Calculated properties

Formula, Space group, Functional, Result
MnGaPa2O8, C2/m, r2SCAN shifted to the HSE06 gap, refractive index at 589 nm (along b) 2.10; refractive index at 589 nm (at 39° from c) 2.13; refractive index at 589 nm (at 44° from a) 2.29
TlBF4, Pnma, r²SCAN, electron mass (along b) 0.68 m_e; electron mass (along c) 0.73 m_e; electron mass (along a) 1.0 m_e
KTlFeCl₅, C2/c, HSE, sizes of the largest moments within atomic spheres (Fe) 3.92 μB; sizes of the largest moments within atomic spheres (Cl) 0.15 μB
Ta₃Ni₄Si₄, Immm, r²SCAN, field gradient Vzz (Ni) 2.34 ×10²¹ V/m²; field gradient's asymmetry (Ni) 0.66; quadrupole coupling size (Ni) 9.15 MHz; highest NQR line (Ni) 4.89 MHz
Ca₃Sn₂O₇, Cmc2₁, GW (G₀W₀@r2SCAN), theoretical band gap 5.1 eV
La₂RuZn₆, C2/m, r²SCAN, elastic constant (C46) 8.9 GPa
KMn₂Cl₆, C2/m, r2SCAN+U+rVV10, energy of formation -1.6 eV per atom
Na₂LaTcN₄, Pmn2₁, r2SCAN shifted to the HSE06 gap, onset of direct absorption at 1 per μm 3.09 eV; theoretical onset above band gap 0.05 eV; onset of direct absorption at 10 per μm 3.17 eV; direct absorption at 589 nm 0.00 per μm; efficiency of an ideal solar cell 0.5 μm thick by direct absorption 3.5 %
anhydrous carnotite (KUVO₆), -, r²SCAN, energy above hull 9 meV/atom; cohesive energy 6.02 eV/atom; density 4.69 g/cm³; formation energy with spin-orbit coupling -2.924 eV/atom
TiV₆Mo₂, C2/m, r²SCAN, mean Bader basin volume (Ti) 10.9 Å³; mean Bader basin volume (V) 12.9 Å³; mean Bader basin volume (Mo) 19.6 Å³
SrSn₄Te₆, P1, r2SCAN+rVV10, electron density of states mass 1.6 m_e; effective density of conduction states at 300 K 5e+19 per cm³; distance to the next conduction band 0.73 eV; hole mass 0.53 m_e; hole density of states mass 0.76 m_e; effective density of valence states at 300 K 1.7e+19 per cm³
Sr₄CuZnW₂O₁₂, P4/m, r²SCAN, gap slope with pressure -11.0 meV/GPa; theoretical gap slope with log volume 1.63 eV; log moment slope with log volume 0.03; hydrostatic bulk modulus 147 GPa
Ba₄La₂Cu₂O₉, P4̄n2, r²SCAN, nearest neighbours (Cu–O) 1.96 Å; nearest neighbours (La–O) 2.31 Å; nearest neighbours (Ba–O) 2.63 Å
RbCuWS4, P21/m, r2SCAN+rVV10, "band centre from the valence band top (filled shells, S 3p) -2.88 eV"
Na4ThW4O16, I41/a, r2SCAN shifted to the HSE06 gap, onset of direct absorption at 1 per μm 6.31 eV; theoretical onset above band gap 0.10 eV; onset of direct absorption at 10 per μm 6.50 eV; direct absorption at 589 nm 0.00 per μm; efficiency of an ideal solar cell 0.5 μm thick by direct absorption 0.0 %
BaMgInGe2, I-4m2, r²SCAN, "electrons per atom (filled shells, Ba 5p) 6.0; band centre from the Fermi level (filled shells, Ba 5p) -13.83 eV; electrons per atom (filled shells, In 5s) 1.2; band centre from the Fermi level (filled shells, In 5s) -6.13 eV; electrons per atom (filled shells, In 5p) 2.3; band centre from the Fermi level (filled shells, In 5p) -3.70 eV"
Li(O2)4, R-3m, r2SCAN+rVV10, volume 12 Å³ per atom
La₃BiS₂, P3̄m1, r2SCAN+rVV10, plasma frequency 2.87 eV; rms Fermi velocity 4.54 ×10⁵ m/s; resistivity times mean free path 29.1 ×10⁻¹⁶ Ω m²; lowest plasma frequency 2.19 eV; highest plasma frequency 3.16 eV; resistivity times mean free path along best axis 23.9 ×10⁻¹⁶ Ω m²
KCuZrTeSe2, Cmcm, r2SCAN+rVV10, field gradient Vzz (Te) -1.24 ×10²¹ V/m²; field gradient's asymmetry (Te) 0.88; field gradient Vzz (Se) 7.71 ×10²¹ V/m²; field gradient's asymmetry (Se) 0.53
Dy₂Cu₂In, P4/mbm, r²SCAN, mean Bader charge (Dy) 1.45 e; mean Bader charge (Cu) -1.08 e; mean Bader charge (In) -0.76 e
BaRuN3, Cmcm, r²SCAN, elastic constant (C44) 35.2 GPa; elastic constant (C55) 22.0 GPa; elastic constant (C66) 27.7 GPa
Cs₂UI₅Cl, I4mm, r2SCAN+U, "electrons per atom (filled shells, Cs 5p) 6.0; band centre from the valence band top (filled shells, Cs 5p) -7.56 eV; electrons per atom (filled shells, U 6d) 2.4; electrons per atom (filled shells, U 5f) 2.8; band centre from the valence band top (filled shells, U 5f) -0.63 eV; electrons per atom (filled shells, I 5p) 5.4"
ScZrS₂, R3m, r²SCAN, shear modulus 63.3 GPa; Young's modulus 162 GPa; Poisson ratio 0.28; density 4.67 g/cm³; hydrostatic bulk modulus 123 GPa; universal anisotropy index 0.82
Sr2Au4ZnIn3, P-4m2, r²SCAN, mean Bader charge (Sr) 1.46 e; mean Bader charge (Au) -1.08 e; mean Bader charge (Zn) 0.26 e; mean Bader charge (In) 0.38 e